Within ωB97M-V without VV10//ωB97X-D3(BJ), gaseous ZnCl2(NMe3) (name: dichloro(trimethylamine)zinc) (remark: not checked against measurements) is found to have a mean static electronic polarizability of 14.7 Å³.
gaseous InCl2(OSiH3) (name: dichloro(siloxo)indium) was studied in ωB97M-V without VV10//ωB97X-D3(BJ) (remark: not checked against measurements), where its mean static electronic polarizability equals 13.5 Å³.
gaseous OsCl3 (name: osmium trichloride) was studied in ωB97M-V without VV10//ωB97X-D3(BJ) (remark: not checked against measurements), where its mean static electronic polarizability equals 12.6 Å³.
Within ωB97M-V without VV10//ωB97X-D3(BJ), gaseous BH(PH3) (name: hydrido(phosphine)boron) (remark: not checked against measurements) is found to have a mean static electronic polarizability of 7.77 Å³.
gaseous TaO2Cl (name: chlorodioxotantalum) was studied in ωB97M-V without VV10//ωB97X-D3(BJ) (remark: not checked against measurements), where its mean static electronic polarizability equals 8.19 Å³.
gaseous Y(EtCp)3 (name: tris(ethylcyclopentadienyl)yttrium) was studied in ωB97M-V without VV10//ωB97X-D3(BJ) (remark: not checked against measurements), where its mean static electronic polarizability equals 38.9 Å³.
Within ωB97M-V without VV10//ωB97X-D3(BJ), gaseous Zr(OMe)3 (name: trimethoxozirconium) (remark: not checked against measurements) is found to have a mean static electronic polarizability of 16.3 Å³.
Within ωB97M-V without VV10//ωB97X-D3(BJ), gaseous GaEt (name: ethylgallium) (remark: not checked against measurements) is found to have a mean static electronic polarizability of 9.90 Å³.
gaseous GeH2(OH2) (name: aquadihydridogermanium) was studied in ωB97M-V without VV10//ωB97X-D3(BJ) (remark: not checked against measurements), where its mean static electronic polarizability equals 7.34 Å³.
gaseous WOCl4 (name: tetrachlorooxotungsten) was studied in ωB97M-V without VV10//ωB97X-D3(BJ) (remark: not checked against measurements), where its mean static electronic polarizability equals 15.6 Å³.
gaseous SiEt3Cl (name: chlorotriethylsilane) was studied in ωB97M-V without VV10//ωB97X-D3(BJ) (remark: not checked against measurements), where its mean static electronic polarizability equals 16.8 Å³.
Within ωB97M-V without VV10//ωB97X-D3(BJ), gaseous GaMe(vinyl) (name: methyl(vinyl)gallium) (remark: not checked against measurements) is found to have a mean static electronic polarizability of 11.4 Å³.
Within ωB97M-V without VV10//ωB97X-D3(BJ), gaseous RhCp(NMe3) (name: (cyclopentadienyl)(trimethylamine)rhodium) (remark: not checked against measurements) is found to have a mean static electronic polarizability of 20.6 Å³.
Within ωB97M-V without VV10//ωB97X-D3(BJ), gaseous FeS (name: iron monosulfide) (remark: not checked against measurements) is found to have a mean static electronic polarizability of 8.91 Å³.
gaseous SH(NEtMe) (name: (ethylmethylamido)hydridosulfur) was studied in ωB97M-V without VV10//ωB97X-D3(BJ) (remark: not checked against measurements), where its mean static electronic polarizability equals 10.5 Å³.
Within ωB97M-V without VV10//ωB97X-D3(BJ), gaseous BiBr2 (name: bismuth dibromide) (remark: not checked against measurements) is found to have a mean static electronic polarizability of 13.6 Å³.
Within ωB97M-V without VV10//ωB97X-D3(BJ), gaseous ZnCl(dmp) (name: chloro(3-dimethylaminopropyl)zinc) (remark: not checked against measurements) is found to have a mean static electronic polarizability of 16.0 Å³.
Within ωB97M-V without VV10//ωB97X-D3(BJ), gaseous Pt(OAc)2 (name: bis(acetato)platinum) (remark: not checked against measurements) is found to have a mean static electronic polarizability of 14.2 Å³.
gaseous PMe2(NEt2) (name: (diethylamino)dimethylphosphine) was studied in ωB97M-V without VV10//ωB97X-D3(BJ) (remark: not checked against measurements), where its mean static electronic polarizability equals 16.7 Å³.
Within ωB97M-V without VV10//ωB97X-D3(BJ), gaseous Zn(allyl) (name: (allyl)zinc) (remark: not checked against measurements) is found to have a mean static electronic polarizability of 12.9 Å³.
gaseous HfH2Cl (name: chlorodihydridohafnium) was studied in ωB97M-V without VV10//ωB97X-D3(BJ) (remark: not checked against measurements), where its mean static electronic polarizability equals 9.85 Å³.
Within ωB97M-V without VV10//ωB97X-D3(BJ), gaseous HfH2Cl2 (name: dichlorodihydridohafnium) (remark: not checked against measurements) is found to have a mean static electronic polarizability of 10.5 Å³.
gaseous Ti(NH3) (name: amminetitanium) was studied in ωB97M-V without VV10//ωB97X-D3(BJ) (remark: not checked against measurements), where its mean static electronic polarizability equals 22.1 Å³.
Within ωB97M-V without VV10//ωB97X-D3(BJ), gaseous NbO2F (name: fluorodioxoniobium) (remark: not checked against measurements) is found to have a mean static electronic polarizability of 5.82 Å³.